formula, symmetry, functional, remark, E_f [eV atom⁻¹]
Fe2Al, P-3m1, RPA@PBEsol, doubtful: it includes the strain energy of another functional's geometry, -0.2